DFT results

Task: estimate the r2SCAN+rVV10 result for a single Ti adatom on monolayer h-BN under 3% of biaxial tension.
Answer: distance to the nearest N atom (at its lowest site) 2.48 Å, height above the clean surface's outermost atom (at its lowest site) 1.99 Å, Bader charge (at its lowest site) 0.43 e and magnitude of its Hirshfeld spin moment (at its lowest site) 3.17 μB